First-principles data

With DFT-PBEsol, we obtain for defect chalcopyrite Al<sub>2</sub>CdSe<sub>4</sub> [I-4] (biaxially strained by +1.6% in the (001) plane) a (001) out-of-plane strain of -1.932 %.